{"formula": "tetragonal rutile VO₂", "xc": "HSE12", "magnetic moment per atom [μB per atom]": 0.33}
{"formula": "PbB2HfSe6", "sg": "R-3", "xc": "PBEsol", "remark": "without LO-TO splitting", "highest-frequency Γ mode without LO–TO splitting [cm-1]": 713}
{"formula": "rhombohedral LuLaN₂", "sg": "#166", "xc": "r2SCAN+rVV10", "reciprocal of the direction-averaged inverse hole effective mass [m_e]": 0.454}
{"formula": "CaHN", "sg": "Pnma", "xc": "PET-MAD-S 1.6 (machine-learned potential)", "lowest ω_opt(Γ) (< 0 if imaginary) [cm-1]": 145.3}
{"formula": "hexagonal MoRu₃", "sg": "#194", "xc": "HISS", "density of states within about 0.2 eV of the Fermi energy [states/eV per atom]": 0.777}
{"formula": "tetragonal Ti₃RuZn₄", "sg": "#123", "xc": "r2SCAN+D3(BJ)-ATM", "density of states within about 0.2 eV of the Fermi energy [states/eV per atom]": 0.811}
{"formula": "L10 NiFe", "sg": "P4/mmm", "case": "+1.5% biaxial strain in the (110) plane", "measured": "unstrained Fe0.5Ni0.5 (alloy, Fm-3m): ordered moment 2.54 μB (single crystal, for Fe, 300 K, disordered, neutron scattering)", "xc": "HSE03", "density of states within about 0.2 eV of the Fermi energy [states/eV per atom]": 0.362, "spin polarization P close to the Fermi level [%]": -38.82, "maximum atom-resolved spin moment [Bohr magnetons]": 3.429, "energy relative to the unstrained structure [meV per atom]": 16.46, "mean in-plane stress (negative in compression) [GPa]": 4.588}
{"formula": "rhombohedral RbYIn₂Cl₆", "sg": "#146", "xc": "PBEsol", "remark": "without LO-TO splitting", "highest-frequency Γ mode without LO–TO splitting [cm-1]": 255}
{"formula": "triclinic ordered Cu₂ZnGeSe₂.₅S₁.₅", "sg": "#1", "xc": "PET-OMat-S (machine-learned potential)", "mean atomic volume [Å3/atom]": 21.1}
{"formula": "Nb6PtGa", "sg": "Pm-3", "xc": "HSE06", "heat of formation [eV/atom]": -0.38}
{"formula": "monoclinic ordered InSbSe₀.₅S₀.₅Te₂", "sg": "#8", "xc": "SCAN+rVV10", "mean atomic volume [Å3/atom]": 29.9}
{"formula": "CdSe", "sg": "Fm-3m", "case": "at 1 GPa", "xc": "vdW-DF3-opt1", "density of states within about 0.2 eV of the Fermi energy [states/eV per atom]": 0.330, "avg. Fermi velocity v_F [10⁵ m/s]": 4.265}
{"formula": "orthorhombic Zn₂ScNO₂", "sg": "#36", "xc": "PBE0", "remark": "without LO-TO splitting", "highest-frequency Γ mode without LO–TO splitting [cm-1]": 620}
{"formula": "cubic AgAlSn", "sg": "#216", "case": "on the lattice of PtAlSn", "xc": "PBEsol", "lowest ω_opt(Γ) (< 0 if imaginary) [cm-1]": 181.5, "e-ph coupling constant": 0.556, "average distance an electron travels between collisions at room temperature [nm]": 9.204}
{"formula": "TiIrZnAl", "sg": "F-43m", "case": "-3% uniaxial strain along [111], other dimensions held", "xc": "PBEsol", "energy relative to the unstrained structure [meV per atom]": 15.76, "uniaxial stress σ (positive in tension) [GPa]": -11.96}
{"formula": "tetragonal Au₅Cu", "sg": "#123", "xc": "optB88-vdW", "density of states within about 0.2 eV of the Fermi energy [states/eV per atom]": 0.279}
{"formula": "tetragonal ZnHfN₂", "sg": "#122", "case": "+1.6% biaxial strain in the (001) plane", "xc": "PBEsol", "total (electronic + ionic) dielectric constant": 12.1}
{"formula": "tetragonal CsRb₂MnO₄", "sg": "#82", "case": "on the lattice of CsRb2ReO4", "xc": "HISS", "calculated bandgap energy [eV]": 4.54}
{"formula": "ZrTiV10", "sg": "C2/m", "xc": "PBEsol", "isotropic aggregate V_S [km s⁻¹]": 1.914, "elastic-constant Debye temperature T_D [K]": 269.1}
{"formula": "FeCu2Zn4", "sg": "I4/mmm", "xc": "PBEsol+DMFT", "maximum dynamically screened moment of a d shell in the paramagnetic state [Bohr magnetons]": 1.637, "largest unscreened (instantaneous) d-shell local moment [Bohr magnetons]": 2.088, "quasiparticle mass enhancement factor m*/m_b": 3.679}
{"formula": "HfZr2Cu", "sg": "P4/mmm", "case": "on the lattice of HfZr2Ag", "xc": "HISS", "density of states within about 0.2 eV of the Fermi energy [states/eV per atom]": 0.480, "avg. Fermi velocity v_F [10⁵ m/s]": 3.195}
{"formula": "cubic BaSnO₃", "measured": "band gap 3.1 eV (perovskite)", "xc": "sX-LDA", "calculated bandgap energy [eV]": 3.13}
{"formula": "AlB2-type CrB₂", "case": "+2.25% biaxial strain in the (11-20) plane, other dimensions held", "xc": "r2SCAN", "magnetic moment per atom [μB per atom]": 0.70}
{"formula": "SrCa4CdS6", "sg": "C2/m", "xc": "PBEsol", "bulk elastic modulus [GPa]": 62}